DFT results

1. θ-Al₂O₃, interstitial H, in its lowest form at each charge: HSE06 (remark: not checked against measurements) change in formation energy at a hydrostatic volume change of -1.5% (charge +1, Fermi level at the valence band top) 48 meV, change in formation energy at a hydrostatic volume change of +1.5% (charge +1, Fermi level at the valence band top) -48 meV, change in formation energy at -2% biaxial strain in the (001) plane (charge +1, Fermi level at the valence band top) 152 meV, change in formation energy at +2% biaxial strain in the (001) plane (charge +1, Fermi level at the valence band top) -126 meV, change in formation energy at -1% strain under uniaxial stress along [100] (charge +1, Fermi level at the valence band top) 34 meV, change in formation energy at +1% strain under uniaxial stress along [100] (charge +1, Fermi level at the valence band top) -32 meV
2. diamond cubic Si in Fd3̄m, No. 227, F at a substitutional site, charge +1, F relaxed off the site, no free-carrier scattering, 1e20 defects/cm³: HSE06 (partly with r2SCAN force constants) + T-matrix and Boltzmann transport (remark: the same calculation in r2SCAN missed its lab check on dopants that give free carriers; from a small supercell, whose images affect the defect strongly; rough, as an atom is too loosely held to be harmonic; rough, as it relaxed to another structure than r2SCAN's; that move may be an artifact of one k-point; rough, as its distortion may be an artifact of one k-point) mean phonon-defect scattering rate from the mass change alone (1 THz) 0.0027 ns⁻¹, mean phonon-defect scattering rate from the mass change alone (1.5 THz) 0.014 ns⁻¹, mean phonon-defect scattering rate from the mass change alone (2 THz) 0.048 ns⁻¹, mean phonon-defect scattering rate from the mass change alone (3 THz) 0.34 ns⁻¹, mean phonon-defect scattering rate from the mass change alone (4 THz) 2.2 ns⁻¹, mean phonon-defect scattering rate from the mass change alone (6 THz) 6.7 ns⁻¹
3. C at the Cu/TaN coincidence phase boundary, (111) plane of Cu against the Ta-terminated (0001) plane of WC-type TaN, one solute atom per 0.66 nm², matched at 4:3 surface cells, rotated by 30°, TaN strained by -0.6% and -0.6%: r2SCAN (remark: not checked against measurements; an idealized interface, with no sites tried inside the TaN; the two sides sheared, so it depends on the coverage) segregation energy from an interstitial site in bulk Cu (negative if bound) (most stable site) -2.02 eV
4. CH₃C(C)C(CH)(CH₃)O adsorbate on Ru(0001): r2SCAN+rVV10//rev-vdW-DF2 (remark: the same calculation in rev-vdW-DF2 missed its lab check) formation energy (against CH4(g), H2O(g) and H2(g)) 5.37 eV
5. isolated system of one neutral strontium atom and one neutral indium atom, lowest electronic state found, head-on collision, by centre-of-mass energy: scalar-relativistic r2SCAN (remark: not checked against measurements) distance of closest approach (at 1000 eV) 0.688 Å, distance of closest approach (at 3000 eV) 0.4834 Å
6. NH₃-assisted hydrolysis of the Si–N bond in the silicon nitride cluster model Si(NH₂)₂(OH)-NHSiH₃ in aqueous solution, 3 further explicit waters, etchant at 1 mol/L, associative path: ωB97M-V/SMD//B3LYP-D4 (remark: this method missed its lab check) electronic energy of the third intermediate relative to the separated reactants (adduct) -36.0 kJ/mol, electronic energy of the fourth transition state relative to the separated reactants (H transfer) -35.4 kJ/mol, electronic energy of the fourth intermediate relative to the separated reactants (adduct) -50.7 kJ/mol, electronic energy of the fifth transition state relative to the separated reactants (Si-N breaks) -44.7 kJ/mol, electronic energy of the product complex relative to the separated reactants -101.0 kJ/mol
7. amorphous HfO₂ with 6.7 OH/nm², reaction Hf(NMe2)4 → HfC8H24N4(H)* (in which the surface's O-H bond parts, with what it took from the surface in brackets; Hf(NMe2)4 = tetrakis(dimethylamido)hafnium) at a full inhibitor layer of trichloro(propyl)silane (bound by Si(nPr)Cl3 + H* → SiC3H7Cl2* + HCl; 2.5 per nm²), 1.19 nm² cell, gas at 10 Pa: transition-state theory on r2SCAN+rVV10 (remark: not checked against measurements; one patch of a glass that a learned potential made; with estimated vibrations) Arrhenius activation energy of the reaction from the adsorbed state (250 °C) 0.50 eV, log10 of the prefactor of the reaction from the adsorbed state in s⁻¹ (250 °C) 9.5, log10 of the rate constant of the reaction from the adsorbed state in s⁻¹ (250 °C) 4.7, log10 of the forward rate per site in s⁻¹, ignoring the reverse reaction (250 °C) -3.9
8. beta-SiC, Ca incorporated on the Si sublattice, charge -1, 1 unpaired electron, no free-carrier scattering, 1e20 defects/cm³: HSE06 (partly with r2SCAN force constants) + T-matrix and Boltzmann transport (remark: the same calculation in r2SCAN missed its lab check on dopants that give free carriers; the defect's scattering is probably a little low; leaves out scattering by the defect's spin or reorientation; may not be converged in the phonon mesh; from a small supercell, whose images affect the defect strongly) lattice thermal conductivity at 300 K (with only the defect's force-constant change) 233 W/(m K)
9. amorphous InGaZnO4, one H2O molecule, at one cell's lowest site, centred 2.05 Å from the nearest atom of the undisturbed glass, closest contact H to O 1.31 Å: rev-vdW-DF2 on r2SCAN+rVV10 geometries (remark: not checked against measurements; a learned potential made the glass; bonds of the glass change; for the intact gas, which may also react with the glass) solution energy (from the free gas, negative if bound) -0.19 eV
10. polar Pca2₁ ZrO₂ containing La on 6.25% of cation sites together with compensating O-site vacancies on 1.56% of O sites, (111) film at -3% biaxial strain, one quasi-random Zr30La2O63 cell, single domain, axis 1 the long one and 3 along the polarization as counted from fluorite: r2SCAN (remark: not checked against measurements) elastic constant C44 65 GPa, elastic constant C55 52 GPa, elastic constant C66 87 GPa
11. substitutional Ti on one Al site 1.1 Å below the Al-terminated Al₃Ta(110) surface: rev-vdW-DF2 (remark: this method missed its lab check on pure metals) substitution energy (Ti taken from solid Ti, Al returned to solid Al) 0.32 eV, segregation energy (from the like site 4.0 Å deep, negative if this site is favored) 0.06 eV
12. ScAl₃ in Pm3̄m, No. 221, disorder due to antisite defects, long-range order parameter 0.74, where 1 is ordered and 0 random: r2SCAN on PBEsol geometries density of states at the Fermi level 0.43 states/(eV atom), energy above the perfect crystal 0.145 eV/atom